| Crystal | Symmetry | System | Method | Total energy per atom referenced to zero strain [meV/atom] | Average in-plane normal stress (+ tensile, − compressive) [GPa] |
|---|---|---|---|---|---|
| rhombohedral antimony | No. 166 | -1% (0001) biaxial strain | CHGNet 0.3.0 (machine-learned potential) | -0.499 | -0.301 |